Computed values

We ran DFT-HSE06 on Ba3SnN in P63/mmc (remark: doubtful: it includes the strain energy of another functional's geometry) and found that its heat of formation is -0.58 eV atom⁻¹.
When the point defect Bi_Zn (site 1 of 2) in tetragonal Cd2Hg3Zn3S8 in No. 81 (1 in every 6 substituted) is calculated with DFT-HSE06, the calculated widest gap in the density of states around E_F is 1.349 eV and the calculated gap between the highest occupied and lowest unoccupied levels is 0.000 eV.
When triclinic Mg3CdHgSeTe4 in No. 1 is calculated with DFT-PBEsol, the B_0 is 40 GPa.
When hexagonal MnPt3 in No. 194 is calculated with DFT-HSE06, the magnetic moment is 1.36 μB/atom. As measured, MnPt3 (Cu3Au type, Pm-3m) has a saturation moment per atom of 1.01 μB (0 K, ordered state).